Calculated properties

## zinc-blende GaP (space group F-43m), neutral Ga vacancy, Ga-rich
DFT-r2SCAN results
defect formation energy: 4.83 eV

## ScHf3N4 (space group Pm-3m, No. 221), neutral point defect V_{N}, N-rich
DFT-r2SCAN results
defect formation energy: 3.59 eV

## Th5RuSb3 (space group P63/mcm), neutral Ru vacancy, Ru-rich
r2SCAN+rVV10 results
defect formation energy: 1.54 eV

## ZnRuO4 (space group P2/c, No. 13), neutral point defect V_{O}, O-rich
r2SCAN+U results
defect formation energy: 0.94 eV

## La3Ru (space group Pnma), neutral La vacancy, La-rich
DFT-r2SCAN results
defect formation energy: 1.63 eV

## SrPd4Sb2 (space group P42/mnm), neutral Sb vacancy, Sb-rich
DFT-r2SCAN results
defect formation energy: 2.11 eV

## ErCuW2O8 (space group P-1, No. 2), neutral point defect V_{O}, O-rich
DFT-HSE06 results
defect formation energy: 4.45 eV

## Mg4HfN4 (space group P-1, No. 2), neutral point defect V_{N}, N-rich
DFT-r2SCAN results
defect formation energy: 3.22 eV

## Y2Sc4O9 (space group P-3c1, No. 165), neutral point defect V_{O}, O-rich
DFT-r2SCAN results
defect formation energy: 6.99 eV

## BiMgS2Br (space group C2/m, No. 12), neutral point defect V_{Bi}, Bi-rich
DFT-r2SCAN results
defect formation energy: 3.53 eV

## Sr6YGa(BO3)6 (space group R-3, No. 148), neutral point defect V_{O}, O-rich
r2SCANh results
defect formation energy: 6.10 eV

## Ba2ZnS3 (space group Pnma), neutral Zn vacancy, Zn-rich
DFT-r2SCAN results
defect formation energy: 3.35 eV